DFT results

1. TiSi2 (space group Cmcm), free-standing 4.28 nm thick (010) film, 31 atomic layers, both faces Si-terminated and cut 1.99 Å above the next Ti layer, 300 K, current along [100]: RPBE on rescaled r2SCAN geometries (remark: not checked against measurements) conductance per unit width in the ballistic limit (Fermi energy shifted by -0.2 eV) 23.6 G₀/nm, conductance per unit width in the ballistic limit (Fermi energy shifted by -0.1 eV) 22.5 G₀/nm, conductance per unit width in the ballistic limit (Fermi energy shifted by +0.1 eV) 18.9 G₀/nm, conductance per unit width in the ballistic limit (Fermi energy shifted by +0.2 eV) 19.2 G₀/nm
2. ScAl3 (space group Pm-3m), suspended (110)-oriented film, 1.3 nm in thickness,, 9-atomic-layer slab, Al termination on both surfaces, ordered H overlayer adsorbed on the upper one at a coverage of 4.2 atoms/nm², 300 K, current ∥ [1-10]: r²SCAN (remark: not checked against measurements) conductance per unit width in the ballistic limit (Fermi energy shifted by -0.2 eV) 7.79 G₀/nm, conductance per unit width in the ballistic limit (Fermi energy shifted by -0.1 eV) 8.15 G₀/nm, conductance per unit width in the ballistic limit (Fermi energy shifted by +0.1 eV) 7.43 G₀/nm, conductance per unit width in the ballistic limit (Fermi energy shifted by +0.2 eV) 6.93 G₀/nm
3. NiSi (space group Pnma), free-standing 1.28 nm thick (100) film, 20 atomic layers, both faces Si-terminated and cut 0.87 Å above the next Ni layer, with 5.4 Cl atoms/nm² adsorbed in an ordered layer on the top face, 300 K, current along [010]: PBEsol on rescaled r2SCAN geometries (remark: not checked against measurements) ballistic conductance per unit width 8.04 G₀/nm, specific ballistic conductance G_b/A 0.488 ×10¹⁵ S/m², ballistic conductance per unit area normalised by its bulk value 0.846, conductivity ratio σ/σ_bulk assuming equal, constant relaxation times 0.540, ballistic conductance normalised by that of the bare film for the same transport direction 0.919
4. PdSi (space group Pnma), suspended (001)-oriented film, 1.84 nm in thickness,, 24 atomic layers thick, terminated on each side by Si 0.73 Å above the next Pd plane before relaxation, current in the [010] direction at 300 K: PBEsol + non-self-consistent spin-orbit coupling on rescaled r2SCAN geometries (remark: not checked against measurements) ballistic conductance per unit width 11.3 G₀/nm, specific ballistic conductance G_b/A 0.478 ×10¹⁵ S/m², ballistic conductance per unit area normalised by its bulk value 0.971, conductivity ratio σ/σ_bulk assuming equal, constant relaxation times 0.788
5. HfN (space group Fm-3m), suspended (100)-oriented film, 2.93 nm in thickness,, at 300 K, for charge transport in the [011] direction in a slab of 13 atomic planes: PBEsol on rescaled r2SCAN geometries (remark: not checked against measurements) ballistic conductance per unit width 39.0 G₀/nm, specific ballistic conductance G_b/A 1.04 ×10¹⁵ S/m², ballistic conductance per unit area normalised by its bulk value 0.886, conductivity ratio σ/σ_bulk assuming equal, constant relaxation times 0.802
6. Al3Pd2 (space group P-3m1), suspended (0001)-oriented film, 1.03 nm in thickness,, 10 atomic layers thick, terminated on each side by Al 1.02 Å above the next Pd plane before relaxation, current in the [11-20] direction at 300 K: RPBE on rescaled r2SCAN geometries (remark: not checked against measurements) conductance per unit width in the ballistic limit (Fermi energy shifted by -0.2 eV) 8.15 G₀/nm, conductance per unit width in the ballistic limit (Fermi energy shifted by -0.1 eV) 6.98 G₀/nm, conductance per unit width in the ballistic limit (Fermi energy shifted by +0.1 eV) 6.93 G₀/nm, conductance per unit width in the ballistic limit (Fermi energy shifted by +0.2 eV) 6.96 G₀/nm
7. TaC (space group Fm-3m), suspended (110)-oriented film, 0.47 nm in thickness,, at 300 K, for charge transport in the [1-10] direction in a slab of 3 atomic planes: RPBE on rescaled r2SCAN geometries (remark: not checked against measurements) conductance per unit width in the ballistic limit (Fermi energy shifted by -0.2 eV) 6.44 G₀/nm, conductance per unit width in the ballistic limit (Fermi energy shifted by -0.1 eV) 6.39 G₀/nm, conductance per unit width in the ballistic limit (Fermi energy shifted by +0.1 eV) 5.55 G₀/nm, conductance per unit width in the ballistic limit (Fermi energy shifted by +0.2 eV) 5.64 G₀/nm
8. NbSi2 (space group P6222), free-standing 0.79 nm thick (10-10) film, 11 atomic layers, both faces Si-terminated and cut 0.66 Å above the next Si layer, 300 K, current along [1-210]: PBEsol on rescaled r2SCAN geometries (remark: not checked against measurements) conductance per unit width in the ballistic limit (Fermi energy shifted by -0.2 eV) 3.92 G₀/nm, conductance per unit width in the ballistic limit (Fermi energy shifted by -0.1 eV) 2.60 G₀/nm, conductance per unit width in the ballistic limit (Fermi energy shifted by +0.1 eV) 2.25 G₀/nm, conductance per unit width in the ballistic limit (Fermi energy shifted by +0.2 eV) 2.35 G₀/nm
9. OsSi (space group Pm-3m), suspended (100)-oriented film, 0.73 nm in thickness,, 5 atomic layers, Si-terminated on both sides, T = 300 K, transport along [010]: PBEsol + non-self-consistent spin-orbit coupling on rescaled r2SCAN geometries (remark: not checked against measurements; a lower magnetic state may have been missed; functionals differ widely on its moments) conductance per unit width in the ballistic limit (Fermi energy shifted by -0.2 eV) 8.64 G₀/nm, conductance per unit width in the ballistic limit (Fermi energy shifted by -0.1 eV) 9.00 G₀/nm, conductance per unit width in the ballistic limit (Fermi energy shifted by +0.1 eV) 7.37 G₀/nm, conductance per unit width in the ballistic limit (Fermi energy shifted by +0.2 eV) 8.14 G₀/nm
10. PtAl (space group P213), free-standing 3.9 nm thick (100) film, 32 atomic layers, both faces Al/Pt-terminated and cut 0.92 Å above the next Al/Pt layer, 300 K, current along the more conductive in-plane <100> axis: PBEsol + non-self-consistent spin-orbit coupling on rescaled r2SCAN geometries (remark: not checked against measurements) conductance per unit width in the ballistic limit (Fermi energy shifted by -0.2 eV) 13.5 G₀/nm, conductance per unit width in the ballistic limit (Fermi energy shifted by -0.1 eV) 10.5 G₀/nm, conductance per unit width in the ballistic limit (Fermi energy shifted by +0.1 eV) 8.01 G₀/nm, conductance per unit width in the ballistic limit (Fermi energy shifted by +0.2 eV) 8.81 G₀/nm
11. Al2Cu (space group I4/mcm), suspended (100)-oriented film, 1.1 nm in thickness,, 11 atomic layers, Al termination on both faces, as-cut d_12 = 1.09 Å to the subsurface Al layer, ordered N overlayer on the top face, coverage 3.5 atoms nm⁻², T = 300 K, I ∥ [010]: r²SCAN (remark: not checked against measurements; partly reconstructed from the ideal cut) ballistic conductance per unit width 8.76 G₀/nm, specific ballistic conductance G_b/A 0.617 ×10¹⁵ S/m², ballistic conductance per unit area normalised by its bulk value 0.665, conductivity ratio σ/σ_bulk assuming equal, constant relaxation times 0.371, ballistic conductance normalised by that of the bare film for the same transport direction 0.752
12. ZrSi2 (space group Cmcm), suspended (110)-oriented film, 1.91 nm in thickness,, 32-layer slab, Si-terminated on both sides, outermost Si–Si interlayer spacing 0.37 Å before relaxation, transport along [1-10] at 300 K: PBEsol + non-self-consistent spin-orbit coupling on rescaled r2SCAN geometries (remark: not checked against measurements) ballistic conductance per unit width 4.05 G₀/nm, specific ballistic conductance G_b/A 0.166 ×10¹⁵ S/m², ballistic conductance per unit area normalised by its bulk value 0.687, conductivity ratio σ/σ_bulk assuming equal, constant relaxation times 0.365
13. NbAs (space group I41md), free-standing 1.13 nm thick (112) film, 10 atomic layers, unlike faces with the top one Nb-terminated, with 3.2 Cl atoms/nm² adsorbed in an ordered layer on the top face, 300 K, current along [1-10]: RPBE on rescaled r2SCAN geometries (remark: not checked against measurements; functionals differ widely on its moments; another spin state competes) conductance per unit width in the ballistic limit (Fermi energy shifted by -0.2 eV) 1.82 G₀/nm, conductance per unit width in the ballistic limit (Fermi energy shifted by -0.1 eV) 1.98 G₀/nm, conductance per unit width in the ballistic limit (Fermi energy shifted by +0.1 eV) 2.53 G₀/nm, conductance per unit width in the ballistic limit (Fermi energy shifted by +0.2 eV) 2.90 G₀/nm
14. WC (space group P-6m2), suspended (11-20)-oriented film, 3.06 nm in thickness,, at 300 K, for charge transport in the [1-100] direction in a slab of 21 atomic planes: r²SCAN (remark: not checked against measurements; magnetic here, unlike the bulk, perhaps spuriously; functionals differ widely on its moments) conductance per unit width in the ballistic limit (Fermi energy shifted by -0.2 eV) 13.1 G₀/nm, conductance per unit width in the ballistic limit (Fermi energy shifted by -0.1 eV) 12.1 G₀/nm, conductance per unit width in the ballistic limit (Fermi energy shifted by +0.1 eV) 9.34 G₀/nm, conductance per unit width in the ballistic limit (Fermi energy shifted by +0.2 eV) 9.31 G₀/nm
15. NbP (space group I4_1md), suspended (112)-oriented film, 0.66 nm in thickness,, 6 atomic planes, asymmetric terminations, Nb-terminated upper surface with an ordered array of 3.4 F adatoms per nm², 300 K, current parallel to [11-1]: PBEsol on rescaled r2SCAN geometries (remark: not checked against measurements; functionals differ widely on its moments) conductance per unit width in the ballistic limit (Fermi energy shifted by -0.2 eV) 1.87 G₀/nm, conductance per unit width in the ballistic limit (Fermi energy shifted by -0.1 eV) 1.94 G₀/nm, conductance per unit width in the ballistic limit (Fermi energy shifted by +0.1 eV) 2.72 G₀/nm, conductance per unit width in the ballistic limit (Fermi energy shifted by +0.2 eV) 1.92 G₀/nm
16. Nb (space group Im-3m), suspended (110)-oriented film, 0.7 nm in thickness,, thickness: 3 atomic layers, top-side adsorbate: ordered H at 6.4 atoms/nm², temperature: 300 K, transport direction: [001]: RPBE on rescaled r2SCAN geometries (remark: not checked against measurements) ballistic conductance per unit width 12.3 G₀/nm, specific ballistic conductance G_b/A 1.34 ×10¹⁵ S/m², ballistic conductance per unit area normalised by its bulk value 0.710, conductivity ratio σ/σ_bulk assuming equal, constant relaxation times 0.655, ballistic conductance normalised by that of the bare film for the same transport direction 0.782
17. TaN (space group P-6m2), suspended (0001)-oriented film, 1.3 nm in thickness,, 9-atomic-layer slab, Ta termination on both surfaces, ordered F overlayer adsorbed on the upper one at a coverage of 6.7 atoms/nm², 300 K, current ∥ [11-20]: PBEsol on rescaled r2SCAN geometries (remark: not checked against measurements; a slightly lower magnetic state may exist) ballistic conductance per unit width 5.30 G₀/nm, specific ballistic conductance G_b/A 0.317 ×10¹⁵ S/m², ballistic conductance per unit area normalised by its bulk value 6.84, conductivity ratio σ/σ_bulk assuming equal, constant relaxation times 6.05
18. MoP (space group P-6m2), suspended (10-10)-oriented film, 0.84 nm in thickness,, 6 atomic planes, asymmetric terminations, P-terminated upper surface with an ordered array of 9.7 O adatoms per nm², 300 K, current parallel to [1-210]: PBEsol on rescaled r2SCAN geometries (remark: not checked against measurements) ballistic conductance per unit width 5.84 G₀/nm, specific ballistic conductance G_b/A 0.542 ×10¹⁵ S/m², ballistic conductance per unit area normalised by its bulk value 0.864, conductivity ratio σ/σ_bulk assuming equal, constant relaxation times 0.589, ballistic conductance normalised by that of the bare film for the same transport direction 0.735
19. Al3Ru2 (space group I4/mmm), suspended (101)-oriented film, 0.36 nm in thickness,, 6-layer slab, Al-terminated on both sides, outermost Al–Al interlayer spacing 0.58 Å before relaxation, transport along [010] at 300 K: PBEsol on rescaled r2SCAN geometries (remark: not checked against measurements; partly reconstructed from the ideal cut) ballistic conductance per unit width 2.99 G₀/nm, specific ballistic conductance G_b/A 0.644 ×10¹⁵ S/m², ballistic conductance per unit area normalised by its bulk value 1.31, conductivity ratio σ/σ_bulk assuming equal, constant relaxation times 0.850
20. Ti (space group P6_3/mmc), suspended (0001)-oriented film, 0.7 nm in thickness,, at 300 K, for charge transport in the [1-100] direction in a slab of 3 atomic planes: RPBE on rescaled r2SCAN geometries (remark: not checked against measurements; functionals differ widely on its moments) ballistic conductance per unit width 9.28 G₀/nm, specific ballistic conductance G_b/A 1.02 ×10¹⁵ S/m², ballistic conductance per unit area normalised by its bulk value 1.70, conductivity ratio σ/σ_bulk assuming equal, constant relaxation times 1.43, G↑/(G↑ + G↓) in the ballistic limit (↑ = majority spin) 53 %
21. Ni (space group Fm-3m), free-standing 1.2 nm thick (111) film, 6 atomic layers, 300 K, current along [10-1]: r2SCAN on rescaled PBEsol geometries (remark: not checked against measurements) conductance per unit width in the ballistic limit (Fermi energy shifted by -0.2 eV) 22.7 G₀/nm, conductance per unit width in the ballistic limit (Fermi energy shifted by -0.1 eV) 23.1 G₀/nm, conductance per unit width in the ballistic limit (Fermi energy shifted by +0.1 eV) 23.9 G₀/nm, conductance per unit width in the ballistic limit (Fermi energy shifted by +0.2 eV) 25.0 G₀/nm
22. AlRh (space group Pm-3m), suspended (111)-oriented film, 0.43 nm in thickness,, 5 atomic layers, Al-terminated on both sides, T = 300 K, transport along [1-21]: RPBE on rescaled r2SCAN geometries (remark: not checked against measurements) conductance per unit width in the ballistic limit (Fermi energy shifted by -0.2 eV) 6.08 G₀/nm, conductance per unit width in the ballistic limit (Fermi energy shifted by -0.1 eV) 4.26 G₀/nm, conductance per unit width in the ballistic limit (Fermi energy shifted by +0.1 eV) 3.76 G₀/nm, conductance per unit width in the ballistic limit (Fermi energy shifted by +0.2 eV) 3.28 G₀/nm
23. Pt2Si (space group I4/mmm), suspended (001)-oriented film, 1.29 nm in thickness,, 9 atomic layers, Si-terminated on both sides, T = 300 K, transport along [110]: PBEsol + non-self-consistent spin-orbit coupling on rescaled r2SCAN geometries (remark: not checked against measurements) ballistic conductance per unit width 7.17 G₀/nm, specific ballistic conductance G_b/A 0.432 ×10¹⁵ S/m², ballistic conductance per unit area normalised by its bulk value 0.838, conductivity ratio σ/σ_bulk assuming equal, constant relaxation times 0.486
24. TaP (space group I4_1md), suspended (001)-oriented film, 2.85 nm in thickness,, non-symmetric slab, 20 layers of atoms with tantalum topmost, at 300 K, current parallel to the less resistive <100> axis in the film plane: PBEsol + non-self-consistent spin-orbit coupling on rescaled r2SCAN geometries (remark: not checked against measurements; functionals differ widely on its moments) conductance per unit width in the ballistic limit (Fermi energy shifted by -0.2 eV) 13.8 G₀/nm, conductance per unit width in the ballistic limit (Fermi energy shifted by -0.1 eV) 12.9 G₀/nm, conductance per unit width in the ballistic limit (Fermi energy shifted by +0.1 eV) 9.26 G₀/nm, conductance per unit width in the ballistic limit (Fermi energy shifted by +0.2 eV) 7.19 G₀/nm
25. Ta2N (space group P-3m1), suspended (10-10)-oriented film, 0.44 nm in thickness,, 5-layer slab, Ta-terminated on both sides, outermost Ta–Ta interlayer spacing 0.89 Å before relaxation, transport along [0001] at 300 K: r²SCAN (remark: not checked against measurements) conductance per unit width in the ballistic limit (Fermi energy shifted by -0.2 eV) 4.91 G₀/nm, conductance per unit width in the ballistic limit (Fermi energy shifted by -0.1 eV) 5.15 G₀/nm, conductance per unit width in the ballistic limit (Fermi energy shifted by +0.1 eV) 5.60 G₀/nm, conductance per unit width in the ballistic limit (Fermi energy shifted by +0.2 eV) 4.93 G₀/nm
26. AlSc (space group Pm-3m), suspended (110)-oriented film, 4.06 nm in thickness,, at 300 K, for charge transport in the [001] direction in a slab of 17 atomic planes: PBEsol on rescaled r2SCAN geometries (remark: not checked against measurements) conductance per unit width in the ballistic limit (Fermi energy shifted by -0.2 eV) 19.4 G₀/nm, conductance per unit width in the ballistic limit (Fermi energy shifted by -0.1 eV) 18.9 G₀/nm, conductance per unit width in the ballistic limit (Fermi energy shifted by +0.1 eV) 18.6 G₀/nm, conductance per unit width in the ballistic limit (Fermi energy shifted by +0.2 eV) 20.2 G₀/nm
27. Ni2Si (space group Pnma), suspended (010)-oriented film, 0.92 nm in thickness,, at 300 K, for charge transport in the [100] direction in a slab of 5 atomic planes: PBEsol on rescaled r2SCAN geometries (remark: not checked against measurements) ballistic conductance per unit width 7.18 G₀/nm, specific ballistic conductance G_b/A 0.602 ×10¹⁵ S/m², ballistic conductance per unit area normalised by its bulk value 0.879, conductivity ratio σ/σ_bulk assuming equal, constant relaxation times 0.610
28. HfAl3 (space group I4/mmm), suspended (112)-oriented film, 1.88 nm in thickness,, D0₂₂ (tI8) phase, 8-atomic-layer film, temperature 300 K, current flowing along [1-10]: PBEsol + non-self-consistent spin-orbit coupling on rescaled r2SCAN geometries (remark: not checked against measurements) conductance per unit width in the ballistic limit (Fermi energy shifted by -0.2 eV) 7.39 G₀/nm, conductance per unit width in the ballistic limit (Fermi energy shifted by -0.1 eV) 6.60 G₀/nm, conductance per unit width in the ballistic limit (Fermi energy shifted by +0.1 eV) 6.83 G₀/nm, conductance per unit width in the ballistic limit (Fermi energy shifted by +0.2 eV) 6.45 G₀/nm
29. Co (space group P6_3/mmc), suspended (0001)-oriented film, 1.19 nm in thickness,, thickness: 6 atomic layers, top-side adsorbate: ordered N at 9.6 atoms/nm², temperature: 300 K, transport direction: [11-20]: r2SCAN on rescaled PBEsol geometries (remark: not checked against measurements) conductance per unit width in the ballistic limit (Fermi energy shifted by -0.2 eV) 11.9 G₀/nm, conductance per unit width in the ballistic limit (Fermi energy shifted by -0.1 eV) 12.5 G₀/nm, conductance per unit width in the ballistic limit (Fermi energy shifted by +0.1 eV) 12.4 G₀/nm, conductance per unit width in the ballistic limit (Fermi energy shifted by +0.2 eV) 12.8 G₀/nm
30. W2N (space group I4_1/amd), suspended (100)-oriented film, 0.21 nm in thickness,, 1 monolayer, 300 K, transport along [001]: RPBE on rescaled r2SCAN geometries (remark: not checked against measurements) ballistic conductance per unit width 2.96 G₀/nm, specific ballistic conductance G_b/A 1.06 ×10¹⁵ S/m², ballistic conductance per unit area normalised by its bulk value 1.47, conductivity ratio σ/σ_bulk assuming equal, constant relaxation times 1.35, ballistic conductance fraction max(G↑, G↓)/(G↑ + G↓) 50 %
31. AlOs (space group Pm-3m), suspended (111)-oriented film, 0.43 nm in thickness,, 5 atomic layers, Al-terminated on both sides, T = 300 K, transport along [1-21]: PBEsol + non-self-consistent spin-orbit coupling on rescaled r2SCAN geometries (remark: not checked against measurements; functionals differ widely on its moments) conductance per unit width in the ballistic limit (Fermi energy shifted by -0.2 eV) 5.88 G₀/nm, conductance per unit width in the ballistic limit (Fermi energy shifted by -0.1 eV) 5.71 G₀/nm, conductance per unit width in the ballistic limit (Fermi energy shifted by +0.1 eV) 5.23 G₀/nm, conductance per unit width in the ballistic limit (Fermi energy shifted by +0.2 eV) 4.42 G₀/nm
32. Ir (space group Fm-3m), suspended (111)-oriented film, 3.11 nm in thickness,, thickness: 14 atomic layers, top-side adsorbate: ordered N at 7.8 atoms/nm², temperature: 300 K, transport direction: [1-21]: PBEsol + non-self-consistent spin-orbit coupling on rescaled r2SCAN geometries (remark: not checked against measurements) ballistic conductance per unit width 56.6 G₀/nm, specific ballistic conductance G_b/A 1.41 ×10¹⁵ S/m², ballistic conductance per unit area normalised by its bulk value 0.737, conductivity ratio σ/σ_bulk assuming equal, constant relaxation times 0.570, ballistic conductance normalised by that of the bare film for the same transport direction 0.864